DFT results

Formula; Space group; Functional; Volume [Å³ per atom]
tetragonal SrTl5PbH; P4/nmm, no. 129; r2SCAN+rVV10; 27.3
rhombohedral K3PtH6; R-3m, no. 166; r2SCAN; 17.7